Computed values

* NbP₂ (niobium diphosphide) in Cmc2₁, no. 36: r2SCAN net magnetic moment μ 0.00 μB/atom
* bismuth indium selenide BiInSe₃ in R3m, no. 160: HSE06, with r2SCAN's spin-orbit correction theoretical photodiode E_g 0.70 eV
* Y-In-Bi compound Y₃InBi₄ in Pm3̄m, no. 221: r2SCAN calculated density 7.93 g/cc, decomposition energy ΔE_d (compound minus competing phases) 100 meV per atom, crystal binding energy relative to isolated atoms 3.75 eV/atom, density of states at the Fermi level 0.30 per eV per atom
* barium gold phosphide Ba₂AuP in I4₁/amd, no. 141: r2SCAN+rVV10 V/N 35.9 A^3/atom
* CaGe2 in I41/amd: PBEsol theoretical band-gap energy 0.00 eV
* hafnium aluminum silicide Hf₂Al₅Si in P4̄m2, no. 115, (111) facet: r2SCAN specific surface energy 1.70 J/m2
* Sc-Rh-In compound Sc₃Rh₄In in Im3̄m, no. 229: r2SCAN bulk elastic modulus 158 GPa
* beryllium gallium vanadium oxide Be₂GaVO₆ in P1̄, no. 2: r2SCAN rigidity modulus 101 GPa, Young's modulus (Y) 255 GPa
* lanthanum copper oxide La₂Cu₂O₅ in Pnma, no. 62, temperature: 300: Boltzmann equation in r2SCAN+U (remark: without scattering by spins) directionally averaged κ_L at 300 K (BTE, r2SCAN+U) 6.62 W/mK, κ_lat along the lowest-conductivity axis (T = 300 K, BTE, r²SCAN+U) 6.05 W/mK, ratio of maximum to minimum directional lattice thermal conductivity at 300 K from the Boltzmann transport equation with r2SCAN+U 1.19
* KBaPrTeS2 in Cmcm: r2SCAN+rVV10 rigidity modulus 24 GPa, Young's modulus (Y) 61 GPa
* SOF₂ (thionyl fluoride) in Pca2₁, no. 29, (120) facet: r2SCAN+rVV10 specific surface energy 0.12 J/m2
* copper gold vanadium telluride CuAu₂VTe₄ in P4̄2m, no. 111: r2SCAN rigidity modulus 16 GPa, Young's modulus (Y) 42 GPa